{"formula": "KSr2Ni2O6", "sg": "P-1", "xc": "r²SCAN+U", "maximum on-site magnetic moment [Bohr magnetons]": 0.93, "μ_0M_s [T]": 0.08}
{"formula": "chalcopyrite AgGaS₂", "xc": "r²SCAN", "modulus of elasticity in shear [GPa]": 20, "Young's modulus E [GPa]": 55, "measured": "shear modulus 19 GPa, Young's modulus 52 GPa"}
{"formula": "GaGe2As", "sg": "R3m", "xc": "HSE06", "theoretical band-gap energy [eV]": 0.89}
{"formula": "orthorhombic LiCr₄GaC₂", "sg": "No. 51", "xc": "r²SCAN", "K0 [GPa]": 111}
{"formula": "monoclinic Mo₂O₂BrCl₅", "sg": "No. 4", "xc": "r²SCAN+U+rVV10", "average volume per atom [Å³ per atom]": 22.9}
{"formula": "La3Y2Si5", "sg": "Cmcm", "xc": "r²SCAN", "decomposition energy ΔEd (compound minus competing phases) [meV per atom]": 9, "density of states at the Fermi level [per eV per atom]": 0.61}
{"formula": "cubic VNi₆Al", "sg": "No. 225", "xc": "r²SCAN", "theoretical band-gap energy [eV]": 0.00}
{"formula": "tetragonal Tl₃Cu₈Co₂S₈", "sg": "No. 139", "xc": "r²SCAN", "average volume per atom [Å³ per atom]": 17.8}
{"formula": "Fe4Pt2CuGa", "sg": "I4/mmm", "xc": "r²SCAN", "maximum on-site magnetic moment [Bohr magnetons]": 3.01, "μ_0M_s [T]": 1.34, "Fermi-level spin polarization magnitude [%]": 49, "FM stabilisation energy against the most favourable competing order [meV per magnetic atom]": 51}
{"formula": "triclinic Ga₂GeTe₄", "sg": "No. 1", "xc": "r²SCAN+rVV10", "D_calc [g/cc]": 5.38, "decomposition energy ΔEd (compound minus competing phases) [meV per atom]": 74, "cohesion energy [eV/atom]": 3.10}
{"formula": "monoclinic Ag₃GaI₄", "sg": "No. 8", "case": "compare: mixture", "xc": "RPBE", "V_RPBE [Å³ per atom]": 48.50, "RPBE formation energy [eV/atom]": -0.311}
{"formula": "hexagonal Ta₁₂CrAl₅C₆", "sg": "No. 189", "case": "double counting: fixed, bands: r2scan, kelvin: 600", "xc": "r²SCAN+DMFT at 600 K with a fixed double counting, paramagnetic", "paramagnetic DMFT band gap [eV]": 0.0, "ratio of the DMFT effective mass to the band mass": 1.41, "coefficient of the T-linear electronic heat capacity per formula unit in DMFT [mJ/(mol K²)]": 38.6, "long-lived local magnetic moment (DMFT) [Bohr magnetons]": 1.33, "instantaneous local moment from dynamical mean-field theory [Bohr magnetons]": 2.46}